First-principles data

R-3m PtCoO2(01-12) on I-42d AgInS2(101)
functional: r2SCAN+rVV10 with HSE06 band edges
remark: this method failed a lab check: a barrier's change between two metals on one substrate
electron Schottky barrier: -0.218 eV
hole Schottky barrier: 1.67 eV